Calculations on Au at the coincidence interface of Mo(110) with N-terminated TiN(111) (one solute atom per 0.98 nm², matched at 14:13 surface cells, rotated by 0.8°, TiN strained by 0.2% and -2.7%) with DFT (r2SCAN) (remark: not checked against measurements; an idealized interface, with no sites tried inside the TiN; the fracture surfaces are metastable) yield a surface segregation energy, substitutional solute in bulk Mo to the Mo fracture surface, negative if bound of -2.46 eV.
Calculations on Pb impurity at the Σ9 (114)[1-10] symmetric tilt grain boundary in body-centered cubic Mo (one solute per 0.84 nm² of boundary area) with DFT (r2SCAN) (remark: not checked against measurements) yield a FS segregation energy with the solute in its most stable site on either fracture surface, substitutional site in bulk Mo as zero (negative = bound) of -4.20 eV.